DFT results

compound  space group  system  functional  remark  result
FeAl  Imma, No. 74  (001) slab, 12.3 Å slab  PBEsol+DMFT  -  largest lasting moment of a d shell in the paramagnet 2.038 μB; largest instantaneous moment of a d shell 2.402 μB
Rb3KCl8  P1, No. 1  -  PET-MAD-S 1.6 (machine-learned potential)  -  bulk modulus 12 GPa
V5Al4  I4/mmm, No. 139  Ta dopant on a vanadium site (next to 6 Al and 6 V), 1 in every 15 substituted  HISS  -  density of states within about 0.4 eV of the Fermi level 0.352 states/eV per atom
MgZn3SeTe3  Cm, No. 8  (010) slab, 6.4 Å slab  HSE06  -  surface energy 0.26 J/m2
Ba4Bi2O  I4mm  -  PBEsol  -  volume 36.3 Å³/atom
Au3Sb2  R-3m, No. 166  Pb dopant on a Sb site, 1 in every 14 substituted  r2SCAN+SOC  doubtful: it includes the strain energy of another functional's geometry  substitution energy 0.00 eV
Cd2Zn3S5  Cm, No. 8  P dopant on a S site (next to 4 Zn), 1 in every 15 substituted  r2SCAN  doubtful  calculated widest gap near the Fermi level 1.834 eV
Hf2Ti3Ge4  P21/c, No. 14  (100) slab, 12.9 Å slab  r2SCAN+SOC  -  work function 4.89 eV